| formula | space group | method | result |
|---|---|---|---|
| Na2LaCeSe4 (sodium lanthanum cerium selenide) | P2/m, #10 | r²SCAN+rVV10 | electron effective mass me* at 5° from a 6.6 m_0; b-axis electron effective mass 7.0 m_0; electron effective mass me* at 5° from the (001) normal 8.2 m_0 |
| MnNi4Ga | C2/m | r2SCAN | stiffness matrix element C11 278 GPa; stiffness matrix element C12 170 GPa; stiffness matrix element C13 99.8 GPa; stiffness matrix element C22 230 GPa; stiffness matrix element C23 159 GPa; stiffness matrix element C33 281 GPa |
| SrAuGe3 | I4mm | r2SCAN | calculated SOC-corrected band gap 0.00 eV |
| ZnV2O6 | Amm2 | r2SCAN | energy spacing of the two uppermost valence bands 0.35 eV |